| formula | space group | system | method | remark | result |
|---|---|---|---|---|---|
| β-N$_4$Si$_3$ | - | Bi-on-Si substitution, minimum-energy configuration at every charge state | hybrid DFT (HSE06) | the supercell may bias an open shell's anisotropy; not checked against measurements | defect level E(-1/-2) − E$_v$, hydrostatic strain with ΔV/V₀ = -1.5% 4.869 eV; defect level E(-1/-2) − E$_v$, hydrostatic strain with ΔV/V₀ = +1.5% 4.826 eV; thermodynamic transition level ε(-1/-2) relative to the valence band maximum under -2% biaxial strain in the (001) plane 4.893 eV; thermodynamic transition level ε(-1/-2) relative to the valence band maximum under +2% biaxial strain in the (001) plane 4.796 eV; CTL (-1/-2) from the valence band edge at -1% strain, [100] uniaxial loading, most favourable orientation 4.888 eV; CTL (-1/-2) from the valence band edge at +1% strain, [100] uniaxial loading, most favourable orientation 4.856 eV |
| the C54 TiSi2(001) / 3 atomic planes of N-terminated rock-salt TiN(111) / bcc Mo(110) junction | - | listed from the bottom up, matched at 7:18:20 surface cells, strained by up to 3.1%, each crystal's close-packed rows turned from the last one's by 15° then 0°, with a the shortest axis and c the longest | LAK + Landauer transport | the same calculation in r2SCAN missed its lab check on sharp joins of pure metals; an idealized interface; may not be converged | resistance–area product (RA) 3.83 fΩ m²; average interface reflection coefficient for electrons coming from the TiSi$_2$ below 63.4 %; average reflection probability R for electrons incident from the upper Mo side 82.9 %; Landauer conductance per unit area 0.1908 ×10¹⁵ S/m² |
| amorphous TiO$_2$ film surface with an areal OH density of 4.1/nm² | - | butanethiol adsorbed, 1.46 nm² periodic slab, gas held at 10 Pa | transition-state theory on r2SCAN+rVV10 | not checked against measurements; one patch of a glass that a learned potential made | log10 of the equilibrium fractional coverage by the intact molecule at 250 °C, ignoring reactions -3.6 |
| amorphous InGaZnO4 (cooled at 270 K/ps) | - | O atom (bonded to 3 Ga; 3.06 Å from the defect) at an O vacancy holding one H (charge -1; as H on metal; the missing O was bonded to 2 In and 1 Ga; nearest metals Ga at 1.6 Å, In at 2.1 Å, In at 2.7 Å, Ga at 3.5 Å and Ga at 3.6 Å) | HSE06 on r2SCAN geometries | such values missed their lab check; a learned potential made the glass; it may ionize in a larger cell; metals trap two of the electrons, and in HSE06 such forms are almost never as stable as charge +1 | oxygen-17 quadrupolar coupling C_Q 7.10 MHz |
| the gas-phase reaction Pt(Me-amd)2 + H2O → Pt(OH)(Me-amd) + HMe-amd | - | Me-amd: N,N'-dimethylacetamidinato | transition-state theory on r2SCAN-D4//PBE0-D3(BJ) | not checked against measurements; the saddle lies below the separated products; the barrier from the reactants' complex may be much higher | log10(k$_{obs}$/s⁻¹) under pseudo-first-order conditions, 100 Pa co-reactant, 200 °C -5.5; log10(k$_{obs}$/s⁻¹) under pseudo-first-order conditions, 100 Pa co-reactant, 300 °C -3.3; log10(k$_{obs}$/s⁻¹) under pseudo-first-order conditions, 100 Pa co-reactant, 400 °C -2.4 |
| an antiparallel bilayer of boron phosphide on WS2 in AbA Ba stacking | - | sites lettered from the bottom, anions in capitals, strained to a common lattice | DFT (LDA) | not checked against measurements | vertical separation between the closest atomic planes of neighboring layers 3.401 Å; Δφ (electrostatic potential in vacuum, above minus below) 101.7 mV; in-plane rigid-layer mode frequency 11.6 cm-1; rigid-layer breathing mode frequency 50.0 cm-1 |
| gaseous tetraethyltin (SnEt4) | - | C atom (bonded to 2 H, C and Sn; one of 4 alike), gas phase, single molecule | RPBE ΔSCF on r2SCAN+rVV10 geometries | - | C 1s core-electron binding energy (CEBE) relative to vacuum after calibration to a single measured line 289.41 eV; C 1s binding energy shift relative to C bonded to 4 H in gas-phase CH$_4$ -1.43 eV |
| first intermediate in the aqueous cleavage of the Ge-Si bond of GeH(SiH3)F-SiH3 (a cluster model of SiGe) by water | - | 3 further explicit waters, in pure water, associative path; at this point: adduct | B3LYP-D4/C-PCM | - | Ge–Si_LG distance (LG: leaving group) 2.394 Å; Ge-O bond length (entering group) 2.505 Å; angle subtended at the central atom by the added group and the leaving group 84 degrees |
| Cu(acac)2 adsorbed on hydroxylated α-Al2O3(0001), with 15.3 bridging OH per nm² | - | coverage 0.73 per nm², intact | r2SCAN+rVV10 | not checked against measurements | adsorption energy (negative if bound) -1.94 eV |
| Si(100) (2×1) surface with two H per dimer, one on each dimer atom | - | reaction Si-H* + SiHCl3 → Si-SiHCl2* + HCl (ligand exchange on a hydrogen-ended surface), 1.18 nm² supercell | rev-vdW-DF2//r2SCAN+rVV10 | not checked against measurements | forward reaction barrier from the adsorbed state 1.78 eV; transition state energy with respect to the isolated reactants 1.49 eV; energy barrier of the reverse surface reaction, from adsorbed products 1.12 eV; energetic span of the reaction path, desorption included (largest rise from any state to a later one) 1.78 eV |
| the reaction Ir(EtCp)* + O* → Ir* + cyclo[C(CH2CH3)(O)CHCHCHCH]* on Ir(111) | - | - | rev-vdW-DF2 | the saddle is only one stage's, and another may be higher; the barrier may be too low, as DFT didn't follow the whole path; DFT didn't follow the whole path | d(Ir–C) at the transition state for the bond being cleaved 2.86 Å; r(C···O) of the newly forming bond in the transition structure 1.46 Å; magnitude of the imaginary frequency at the transition state in the rigid-slab approximation 50 cm-1; q$_{Bader}$(ads) at the TS -0.62 e; zero-point energy correction to the forward activation energy -0.02 eV |
| gaseous GeMe3(OSiMe3) | - | name: trimethyl(trimethylsiloxy)germane | ωB97M-V without VV10//ωB97X-D3(BJ) | not checked against measurements | α$_{iso}$ (static, electronic) 19.6 Å³ |
| Si-doped InAs (F-43m, 6.25% of In sites substituted, 1.1×10²¹ cm⁻³) | - | ordered doping with neutral centers, lattice parameters constrained to undoped r2SCAN+rVV10 values, excluding spin-orbit coupling | LAK on r2SCAN geometries | not checked against measurements | number of conduction electrons per impurity atom 1 |
| C14 Laves phase Au$_2$K | - | crystal structure from r2SCAN | HSE06 + Boltzmann transport with a constant mean free path | not checked against measurements | transverse orbital magnetoresistance Δρ/ρ at Bλ = 100 T nm (averaged over three axes) 0.82 %; transverse orbital magnetoresistance Δρ/ρ at Bλ = 1000 T nm (averaged over three axes) 29 %; longitudinal orbital MR (three-axis average, field × mean free path = 100 T nm) 0.24 %; longitudinal orbital MR (three-axis average, field × mean free path = 1000 T nm) 7.5 % |
| cubic AlIr | Pm-3m, cubic | free-standing wire, 0.96 nm across and running along [100],, 16 atoms per unit cell, composition Al$_8$Ir$_8$ | DFT (r2SCAN) | - | fraction of bulk bonds broken in the ideal cut (bond cutoff 3.11 Å) 27 %; fraction of atoms with CN < CN_bulk in the ideal bulk-truncated structure 75 % |
| aqueous half-reaction [RuO(H2O)5]²⁺ + e⁻ ⇌ [Ru(OH)2(H2O)4]⁺ | - | - | r2SCAN-D4/SMD//B3LYP-D4 with 12 explicit outer waters | the method's mean absolute error on like measurements is 0.30 V | E° vs SHE 0.62 V |
| SiF on CsCl-type RuSi(110) with mixed Ru/Si termination | - | supercell area of 0.97 nm² | r2SCAN+rVV10//rev-vdW-DF2 | not checked against measurements; the surface itself rearranges; at best metastable in rev-vdW-DF2 | adsorbate formation energy, averaged over all adsorbates at 14.4/nm², with respect to HF(g), SiH$_4$(g) and H$_2$(g) -1.20 eV |
| amorphous SiO$_2$ film surface with an areal OH density of 4.1/nm² | - | reaction OH* + Hthd → thd* + H2O (Hthd = 2,2,6,6-tetramethyl-3,5-heptanedione (enol)), surface cell area 1.45 nm² | ωB97M-V//r2SCAN+rVV10 | r2SCAN+rVV10 missed its lab check on barriers; one patch of a glass that a learned potential made; the slab has a lower form | transition-state energy relative to the adsorbed state 1.28 eV; TS energy relative to separated reactants -0.05 eV |
| bare (111) face of copper | - | reaction HfCp(NMe2)3 → C11H22HfN3* + H* (by C-H scission; HfCp(NMe2)3 = (cyclopentadienyl)tris(dimethylamido)hafnium) at a full inhibitor layer of pivalic acid (bound by tBuCOOH → C5H9O2* + ½ H2; 3.4 per nm²), surface cell area 1.48 nm² | rev-vdW-DF2//r2SCAN+rVV10 | not checked against measurements; an unconfirmed saddle; the inhibitors move aside, over an unknown barrier | TS energy relative to separated reactants 1.25 eV; transition-state energy relative to the adsorbed state 1.82 eV; shift of the transition-state energy by the inhibitor, inhibited less uninhibited surface, each at its best site 1.59 eV |
| amorphous multicomponent oxide with In, Ga and Zn cations in a mole ratio of 2:1:2 | - | O atom (bonded to 2 In, 1 Ga and 1 Zn; 3.92 Å from the defect) at an O vacancy (charge 0; the missing O was bonded to 3 In and 1 Ga; nearest metals Ga at 1.8 Å, In at 2.0 Å, In at 2.4 Å, In at 2.5 Å and Ga at 3.5 Å) | DFT (r2SCAN) | such values missed their lab check; a learned potential made the glass; the sign means little, as η is near 1 | oxygen-17 quadrupolar coupling C_Q 0.95 MHz; EFG asymmetry parameter η 0.99 |
| elementary step Al(CH₃)Cl₂* + * → AlCl₂* + CH₃* on Rh(211) | - | - | harmonic transition-state theory on optB88-vdW//rev-vdW-DF2 | the same calculation in rev-vdW-DF2 missed its lab check on barriers | log10 of the rate constant of the forward reaction in s⁻¹ at 200 °C 12.2; log10 of the rate constant of the forward reaction in s⁻¹ at 300 °C 12.2; log10 of the rate constant of the forward reaction in s⁻¹ at 400 °C 12.3; base-10 logarithm of the per-site reverse rate constant in s⁻¹ at 300 °C and unit coverages 7.9; log10 of the reaction probability per incident gas molecule at 300 °C 0.0 |
| substitutional N on the O site in amorphous In-Ga-O (In:Ga = 1:1) | - | site mean | DFT (r2SCAN) | a learned potential made the glass; not checked against measurements, and a related check on crystals missed; a single hole may be bound too weakly | effective electron–electron correlation energy U -0.01 eV |
| the Al adatom on Al-terminated D023 Al3Zr(110) | - | ideal cut, lowest-energy termination | PBEsol + transition-state theory with r2SCAN vibrations | the same calculation in r2SCAN missed its lab check on pure metals' adatoms | log10 of the defect diffusion coefficient along [-110] in cm²/s at 300 °C -8.2; log10 of the mass-transfer surface diffusivity δ$_s$·D$_s$ in cm^3/s along [-110] at 100 °C, stoichiometric composition -23.4; log10 of the mass-transfer surface diffusivity δ$_s$·D$_s$ in cm^3/s along [-110] at 300 °C, stoichiometric composition -18.3; log10 of the mass-transfer surface diffusivity δ$_s$·D$_s$ in cm^3/s along [-110] at 400 °C, stoichiometric composition -16.8 |
| Sc(Me-amd) adsorbed on Sc/Si-terminated ScSi(010) (axes c < a < b) | - | Me-amd: N,N'-dimethylacetamidinate | optB88-vdW//rev-vdW-DF2 | the same calculation in rev-vdW-DF2 missed its lab check; the program warned about an electronic state | formation energy ΔE$_f$ with respect to solid scandium and gaseous CH$_4$, NH$_3$ and H$_2$ 2.15 eV |
| HfO$_2$ (polar orthorhombic, Pca2_1) with Sc on 6.25% of cation sites and O-site vacancies of which 1.56% of O sites are compensating and 1.56% uncompensated | - | cell and ions relaxed to zero stress, single Hf$_{30}$Sc$_2$O$_{62}$ SQS cell | DFT-PBEsol | not checked against measurements | calculated energy band gap (counting any defect levels) 1.49 eV |
| GaTa4Se8 | F-43m | r2SCAN structure | r2SCAN with spin–orbit coupling + Boltzmann transport with a constant mean free path | the same calculation in r2SCAN missed its lab check | 295 K Hall concentration (unsigned, from the mean Hall coefficient) 0.383 ×10²² cm⁻³; Hall mobility μ$_H$ at 295 K per nanometer of mean free path 2.71 cm2/V·s |
| amorphous oxide of In and Zn in the atomic ratio 1:2 | - | O atom (bonded to 1 In and 3 Zn; 2.91 Å from the defect) at an O vacancy holding one H (charge +1; as H on metal; the missing O was bonded to 2 In and 2 Zn; nearest metals Zn at 1.9 Å, In at 2.1 Å, In at 2.3 Å, Zn at 2.9 Å and Zn at 3.5 Å) | DFT (r2SCAN) | such values missed their lab check; a learned potential made the glass | oxygen-17 quadrupolar coupling C_Q 2.38 MHz; EFG asymmetry parameter η 0.11 |
| amorphous multicomponent oxide with In, Ga and Zn cations in a mole ratio of 1:1:4 | - | O vacancy (charge +1; the missing O was bonded to 4 Zn; nearest metals Zn at 1.8 Å, Zn at 1.9 Å, Zn at 2.0 Å, Zn at 2.3 Å and Ga at 3.5 Å) | HSE06 on r2SCAN geometries | not checked against measurements; a learned potential made the glass; this form is never the stable one in HSE06 | square root of the second central moment of the full EPR spectrum due to In, Ga and H hyperfine interactions 3.5 mT; rms width of the whole ESR spectrum from In, Ga and H hyperfine coupling with the dominant nucleus omitted 1.6 mT; participation ratio (PR) of the spin density as a fraction of a roughly 160-atom cell 0.072 |
| O at an interstitial site in amorphous Ga-Zn oxide (Ga:Zn = 1:2 at. ratio) | - | at a site where it rests at charge 0 as a peroxide ion, with O bonded to Zn at 1.97 Å, Zn at 2.04 Å, Zn at 2.20 Å, and O bonded to Zn at 2.01 Å, Ga at 2.20 Å, Zn at 2.50 Å, Fermi level at the conduction band minimum, against ½O2 | DFT (r2SCAN) | a learned potential made the glass; not checked against measurements, and a related check on crystals missed; a single hole may be bound too weakly; one site in one model | defect formation energy E^f[X^q] for q = -1 -0.34 eV |
| gas-phase reaction Ni(CH$_2$CHCH$_2$)$_2$ + CH$_3$OH → Ni(CH$_2$CHCH$_2$)(CH$_3$O) + CH$_3$CHCH$_2$ | - | - | ωB97X-D3(BJ) | - | r_Ni–O (new bond in product 1) 1.74 Å; BO_Mayer(Ni–O) of the new bond in product 1 0.88; Hirshfeld partial charge on the Ni atom of the first product 0.21 e; new H–C bond length in the second product 1.10 Å; Mayer bond order (MBO) of the newly formed H–C bond in the second product 0.96 |
| isolated neutral Cd–Te atom pair | - | lowest state found, impact parameter b = 0, vs. E$_{cm}$ | scalar-relativistic r2SCAN | not checked against measurements | closest-approach distance at 1000 eV 0.727 Å; closest-approach distance at 3000 eV 0.526 Å |
| isolated slab with 8 metal-atom layers built from bulk ferroelectric Pca21 HfO$_2$ in the (011) orientation | - | in-plane lattice biaxially strained by -1.5%, c is the polar axis, negative face decorated with H⁺ and positive face with OH⁻, each at 1 per 36 Å² | LDA on r2SCAN+rVV10 geometries | not checked against measurements; sensitive to the arrangement of H | vacuum level offset ΔE$_{vac}$ (positive polar face minus negative polar face) 0.76 eV |